compound & space group & system & theory & remark & result \\
\hline
diffusion of the Al self-interstitial along the (112)[1-10] symmetric tilt grain boundary in θ-CuAl2 & - & - & RPBE & not checked against measurements; the defect's lowest form includes an antisite, and might come apart & migration barrier along [1$\bar{1}$0] 0.95 eV \\
the reaction N2O* → N2* + O* on Ir(111) precovered with 2.9 CH2CHCH2 per nm² & - & 1.03 nm² cell & r²SCAN+rVV10//rev-vdW-DF2 & the same calculation in rev-vdW-DF2 missed its lab check on clean surfaces' barriers & forward activation barrier from the adsorbed reactant 0.04 eV; activation energy of the reverse reaction from the separately adsorbed products 2.11 eV; transition-state energy relative to the gas-phase reactant -1.19 eV; change in transition-state energy from the clean surface, with both energies relative to the gas -0.49 eV \\
TiO$_{2}$(101) (anatase, clean surface) & - & C atom (in C5HF6O2; bonded to 3 F and C; one of 2 alike) of reacted hexafluoroacetylacetone (enol) (split into C5HF6O2 (on Ti) and H (on O)), 0.86 nm⁻² coverage & HSE06 ΔSCF on r²SCAN+rVV10 geometries & not checked against measurements; other products may be lower & C 1s chemical shift relative to C bonded to 3 F and C in gas-phase Hhfac, mean of 2 such atoms -1.27 eV \\
amorphous Ga-Zn oxide (Ga:Zn = 5:1) & - & O atom (neighbours Ga at 1.83 Å (which has 4 O), Ga at 1.87 Å (5 O), Ga at 1.93 Å (5 O); 2.48 Å from the defect) at an O vacancy holding two H (charge 0; as two H on metals; the missing O was bonded to 3 Ga; nearest metals Ga at 1.9 Å, Ga at 2.1 Å, Ga at 2.6 Å, Ga at 3.0 Å and Ga at 3.4 Å) & DFT (r2SCAN) & such values missed their lab check; a learned potential made the glass & ¹⁷O quadrupole coupling C_Q (eQV_zz/h) 5.76 MHz; quadrupolar asymmetry 0.30 \\
vapor-phase abstraction reaction of IrH(CO)$_{4}$ with oxygen atoms producing Ir(CO)$_{4}$ and OH & - & - & CCSD(T)//ωB97X-D3(BJ) & the same calculation in ωB97M-V missed its lab check on activation energies; strong spin-orbit coupling is left out; its basis overbinds saddles with such heavy atoms, so the barrier is probably too low & enthalpy barrier at 298 K with respect to the free reactants on the triplet potential energy surface 3.0 kJ/mol \\
the gas-phase abstraction MoI4 + SiCl3 → MoI3 + SiCl3I & - & - & r²SCAN-D4//ωB97X-D3(BJ) & the same calculation in ωB97M-V missed its lab check on transition metals' reaction enthalpies & Δ$_{r}$H(298 K) -54.3 kJ/mol \\
a shorted capacitor of polar (Pca21) Hf0.5Zr0.5O2 (001) between RuAl(110) electrodes & - & 8 cation planes thick, ordered alloy, CsCl-type RuAl strained to fit the film, abrupt single-domain model, polarization counted from cubic fluorite, with 1 O removed for each outermost cation at its top interface, polarized toward the top interface & PBEsol with a finer k-mesh on r²SCAN+rVV10 geometries & the same calculation in HSE06 missed its lab check; a band edge may be pinned at the Fermi level & conduction-band offset from the electrode Fermi level (P away from the interface) 1.20 eV; electron barrier height for polarization directed toward the interface 0.27 eV; p-type Schottky barrier with polarisation pointing away from the interface 2.80 eV; Schottky barrier for holes Φ$_{Bp}$ (P toward the contact) 3.73 eV \\
cleavage of CH$_{3}$OH* into CH$_{2}$OH* and H* on the (10$\bar{1}$5) face of ruthenium predosed with 1.2 chd per square nanometre & - & 1.69 nm² cell, chd: 1,3-cyclohexadiene & rev-vdW-DF2 & this method missed its lab check on clean surfaces' barriers; the clean surface's cell may differ in width & change in transition-state energy from the clean surface, with both energies relative to the gas 0.29 eV \\
InP & - & oxygen–beryllium complex (O$_\text{P}$–Be$_\text{In}$), charge +2, atom: O with 1 Be at 1.50 Å and 1 P at 1.61 Å, part of the defect & r²SCAN ΔSCF & such values missed their lab check; one k-point can split like atoms by about 0.3 eV & O 1s core-level binding energy shift relative to substitutional O on the P site in charge state +1 0.80 eV; initial-state contribution to the O 1s core-level shift relative to substitutional O on the P site in charge state +1 -0.66 eV; final-state contribution to the O 1s core-level shift relative to O on the P site in charge state +1 1.46 eV \\
amorphous-phase Ga$_{2}$O$_{3}$ & - & O atom (bonded to 3 Ga; 2.92 Å from the defect) at an O vacancy (charge 0; the missing O was bonded to 3 Ga; nearest metals Ga at 1.4 Å, Ga at 1.5 Å, Ga at 2.3 Å, Ga at 3.3 Å and Ga at 3.3 Å) & DFT (r2SCAN) & such values missed their lab check; a learned potential made the glass & ¹⁷O quadrupole coupling C_Q (eQV_zz/h) 5.46 MHz; quadrupolar asymmetry 0.30 \\
Co replacing Cu at the coincident-site interface formed by Al-terminated θ-CuAl$_{2}$(001) and O-terminated α-quartz SiO$_{2}$(0001) & - & solute replacing the most open Cu atom, one per 1.08 nm², 3:5 surface-cell coincidence, 15° rotation, strain on SiO$_{2}$ 3.5% and -0.4% & DFT (r2SCAN) & not checked against measurements; an idealized interface, with no sites tried inside the SiO2; the partner has distorted & ΔE$_{seg}$ from a substitutional site in bulk CuAl$_{2}$ (negative = attractive) -0.01 eV \\
homogeneous gas-phase protolytic reaction between WBr3I2 and HI producing WBr2I3 and HBr & - & - & ωB97X-D3(BJ) & - & ΔS‡ (298 K, 1 bar, doublet path, vs. separated reactants) -155.5 J/(mol K); zero-point energy correction to the activation enthalpy from separated reactants (doublet pathway) -3.1 kJ/mol \\
fluorinated bixbyite In2O3(111), with 3.4 bridging F per nm² & - & C atom (in C3H9Si; bonded to 3 H and Si; one of 3 alike) of reacted SiMe3Cl (split into C3H9FSi (with F from the slab, with no bond to the surface) and Cl (on In)), coverage 0.56 per nm² & r²SCAN ΔSCF on r²SCAN+rVV10 geometries & not checked against measurements; other products may be lower & C 1s XPS chemical shift vs. C bonded to 3 H and one Si in gas-phase TMCS -0.31 eV; ΔBE_initial(C 1s) vs. C bonded to 3 H and Si in gas-phase SiMe3Cl 0.68 eV; final-state (screening) part of the C 1s shift relative to C bonded to 3 H and Si in gaseous SiMe3Cl -0.99 eV \\
α-Al2O3 & R-3c & Ga on Al's site next to Ge on Al's site, charge 0, spin 1/2, about C3 symmetry, nucleus: O with 4 Al at 1.84 to 1.99 Å, 4.19 Å from the atom with the most spin, mean of 3 alike & PBEsol on HSE06 geometries & this charge is never the stable one & isotropic ¹⁷O HFCC -7.04 MHz; axial component of the ¹⁷O hyperfine tensor, (A∥ − A$_{iso}$)/2 -0.89 MHz; C$_{Q}$(¹⁷O) 2.06 MHz; ∫(ρ↑ − ρ↓) dV over the atom's Voronoi cell 0.006 electrons \\
H$_{3}$PO$_{4}$-induced splitting of the Si–N bond in a water-solvated silicon nitride cluster (SiF$_{3}$-N(SiH$_{3}$)$_{2}$) & - & 1 M etchant, no further explicit water, associative path & PBE0-D3(BJ)/SMD//B3LYP-D4 & this method missed its lab check & relative Gibbs energy of the post-reaction complex (25 °C, separated reactants as zero) -1.2 kJ/mol \\
GaN & - & boron–arsenic complex (B$_\text{Ga}$–As$_\text{N}$), q = +2, point group C1 & PBEsol at r²SCAN's lattice & - & average B–N bond length over 3 bonds to the defect B 1.544 Å \\
p(2×2) asymmetric-dimer reconstruction of clean Ge(100) & - & surface Ge atom (bonded to 3 Ge, and to C of the adsorbate; 0.4 Å below the adsorbate-free surface's top heavy atom) beside intact adsorbed hexafluorobutadiene, 0.78 nm⁻² coverage & PBEsol ΔSCF on r²SCAN+rVV10 geometries & its lab check passed, but had no case like this; a 3p hole stands in for the 3d one & BE(Ge 3d5/2) relative to E$_{vac}$ of the surface prior to adsorption (single-line experimental calibration) 33.57 eV; ΔE$_{B}$(Ge 3d5/2) relative to the substrate line -0.25 eV \\
F-43m InAs host with aluminum incorporated at 3.12% of the indium lattice positions (5.6×10²⁰ cm⁻³) & - & without spin-orbit coupling, r2SCAN+rVV10 cell size and shape kept as before doping, periodically spaced neutral dopants & LAK on r²SCAN geometries & not checked against measurements & CB group velocity divided by that of the pristine host, corrected for supercell folding and taken at the level one electron per impurity atom would reach 0.99; fraction of spectral weight remaining in the unfolded conduction band at the one-electron-per-dopant filling level 98 %; Al contribution to the conduction band at the energy reached by filling it with one electron per dopant 1.0 %; conduction-band character from the original atom on the dopant site before substitution, at the one-electron-per-dopant Fermi level 1.9 % \\
tmeda adsorbed on Co/Si-terminated CoSi2(110) & - & tmeda: tetramethylethylenediamine & rev-vdW-DF2 & this method missed its lab check & E$_{ad}$ (negative = bound) -1.50 eV; energy of formation from CH$_{4}$(g), NH$_{3}$(g) and H$_{2}$(g) 4.25 eV \\
interstitial H in a non-crystalline In-Ga-Zn mixed oxide (In:Ga:Zn = 3:1:1 by moles of metal) & - & 168-atom cell, configuration 2, Fermi energy at the conduction band edge, ½H$_{2}$ reference & HSE06 (relaxed in HSE06) & a learned potential made the glass; the activation energy is too high, to judge by measurements & formation energy of the most stable site plus percolation barrier for migration, charge +1 -0.01 eV \\
amorphous oxide of Ga and Zn in the atomic ratio 2:1 & - & Ga atom (bonded to 4 O; 3.67 Å from the defect) at an O vacancy with one H 2.2 Å away (charge -1; as H on metal; the missing O was bonded to 2 Ga and 1 Zn; the metals nearest to the vacant site are Ga at 1.2 Å, Zn at 1.9 Å, Ga at 2.4 Å, Ga at 2.7 Å and Zn at 3.1 Å) & LAK on r²SCAN geometries & such values missed their lab check; a learned potential made the glass; metals trap two of the electrons & ⁷¹Ga quadrupole coupling C_Q (eQV_zz/h) 19.1 MHz \\
cubic Mo$_{3}$Al & Pm$\bar{3}$n & substitutional nickel on the aluminum site & RPBE on r²SCAN geometries & not checked against measurements & heat of solution of nickel (references: bulk Ni and bulk Al) 1.09 eV \\
a-SiO$_{2}$ with 4.1 surface OH sites per nm² & - & band of the O-C stretch of CH3 bonded to O (mixed with the bend of OH bonded to Si; the highest in wavenumber of 3 such; one mode per cell) at the reacting site before the step O-H* + O-Hf(OMe)3* → (O)2Hf(OMe)2* + MeOH (earlier: Hf(OMe)4 monomer binds at O-H and loses OMe as MeOH), simulation cell of 1.5 nm² & DFT (PBEsol) & such values missed their lab check in r2SCAN+rVV10; one small patch, and a learned potential made the glass & harmonic wavenumber 1218 cm^-1 \\
Ru at the coincidence-site interface joining Rh(111) to TiN(001) & - & A = 1.00 nm² per solute, coincidence lattice of 16:11 surface meshes, azimuthal rotation 4.3°, TiN strained by 2.4% and -0.8% & DFT (PBEsol) & the same calculation in r2SCAN missed its lab check; an idealized interface, with no sites tried inside the TiN & Rice-Wang change in work of separation per solute atom, solute on the Rh fracture surface (negative if embrittling) -0.08 eV \\
rutile GeO2 & P42/mnm & Al on Ge's site next to Ga on Ge's site, charge -1, spin 1/2, about Cs symmetry, nucleus: Ga with 6 O at 1.89 to 2.05 Å, part of the defect, 2.05 Å from the atom with the most spin & hybrid DFT (HSE06) & the isotropic part lacks core polarization & ⁶⁹Ga principal hyperfine coupling constant (smallest in magnitude) -37.0 MHz; intermediate-magnitude principal value of the ⁶⁹Ga hyperfine tensor -37.6 MHz; largest-magnitude principal value of the ⁶⁹Ga hyperfine tensor -39.2 MHz \\
Ge_Ga substituent at a Ga dangling-bond site with three N back-bonds near the SiO$_{2}$/polar-Al$_{0.25}$Ga$_{0.75}$N interfaces & - & site in Al$_{0.25}$Ga$_{0.75}$N, distance to interface 1 = 0.6 Å, Al$_{0.25}$Ga$_{0.75}$N(0001) metal face next to SiO$_{2}$ & HISS & one site in one model; shallow levels aren't counted; includes a wider rearrangement of the stack; the carrier is trapped on other atoms nearby & stable defect charge at E$_{F}$ − E$_{V}$ = 0, with E$_{V}$ that of Al$_{0.25}$Ga$_{0.75}$N 2 e; stable charge state at the CBM of Al$_{0.25}$Ga$_{0.75}$N -1 e \\
AlH$_{3}$ on Al-terminated Ni$_{2}$Al$_{3}$(10$\bar{1}$1) & - & - & detailed balance with unit sticking on optB88-vdW//rev-vdW-DF2 & the same calculation in rev-vdW-DF2 missed its lab check on binding energies & base-10 logarithm of the desorption rate constant in s⁻¹ at 200 °C -6.9; base-10 logarithm of the desorption rate constant in s⁻¹ at 300 °C -2.8; base-10 logarithm of the desorption rate constant in s⁻¹ at 400 °C 0.1 \\
monoclinic HfO2 & P21/c & C on O's site next to Sc on Hf's site, charge +2, spin 1/2, on the O site with 3 Hf at a mean 2.08 Å, about C1 symmetry, nucleus: Hf with 6 O at 2.07 to 2.20 Å and 1 C at 2.29 Å, 2.29 Å from the atom with the most spin & PBEsol on HSE06 geometries & the isotropic part lacks core polarization & Hf-177 isotropic HFCC 30.3 MHz; ¹⁷⁷Hf anisotropic hyperfine parameter b (A∥ = a + 2b) 11.2 MHz \\
NiSi2 & Fm-3m & N trapped at a vacancy of Ni, N next to 3 Si, including the vacancy's formation, N taken from NH3 with release of H2, removed Ni referred to the pure element & r²SCAN+rVV10 on rescaled r²SCAN geometries & not checked against measurements & dissolution energy neglecting zero-point vibrations 3.70 eV; solution energy with zero-point vibrational energy (ZPVE) evaluated at the r2SCAN level 3.29 eV \\
a-In–Ga–Zn–O with cation ratio In:Ga:Zn = 3:2:1 & - & In atom (bonded to 5 O; 2.69 Å from the defect) at interstitial H (charge -1; as a hydroxyl; nearest metals In at 2.6 Å, Zn at 2.6 Å, In at 2.7 Å, Ga at 2.8 Å and Ga at 3.0 Å) & LAK on r²SCAN geometries & such values missed their lab check, which had only other elements; a learned potential made the glass; it may ionize in a larger cell; metals trap two of the electrons, and in HSE06 such forms are almost never as stable as charge +1 & ¹¹⁵In quadrupole coupling C_Q (eQV_zz/h) 141 MHz \\
MgZn7Se8 & F-43m & Pb on Mg's site, an ordered alloy & hybrid DFT (HSE06) & - & zero-phonon energy for electron capture at a centre of charge +1 1.33 eV; relaxation energy E$_{rel}$ (electron capture, initial charge +1) 0.32 eV; average phonon energy for electron capture in charge state +1 24 meV; lower bound on the HR factor for electron capture at charge +1 13.3; classical energy barrier to non-radiative electron capture by the defect in charge state +1 0.81 eV; emission maximum assuming radiative electron capture by a center of charge +1 1.01 eV \\
cubic Y2O3 & Ia-3 & Zr on Y's site next to Zr on Y's site, in its lowest form at each charge & hybrid DFT (HSE06) & the pair may not be bound; not checked against measurements & defect level E(+2/0) − E$_{v}$, hydrostatic strain with ΔV/V₀ = -1.5% 4.877 eV; defect level E(+2/0) − E$_{v}$, hydrostatic strain with ΔV/V₀ = +1.5% 4.812 eV; charge transition level ε(+2/0) relative to the VBM at -2% biaxial strain in the (001) plane, most favorable defect orientation 4.845 eV; charge transition level ε(+2/0) relative to the VBM at +2% biaxial strain in the (001) plane, most favorable defect orientation 4.729 eV; (+2/0) charge transition level above the VBM at -1% strain under uniaxial stress along [110], most favorable defect orientation 4.841 eV; (+2/0) charge transition level above the VBM at +1% strain under uniaxial stress along [110], most favorable defect orientation 4.824 eV \\